First-principles data

compound; space group; case; theory; theoretical electronic band gap [eV]
Bi3In2Sb; P-6m2; -; LDA; 0.00
C6Cl4S6Os2; C2/m; at 2 GPa; DSH; 3.49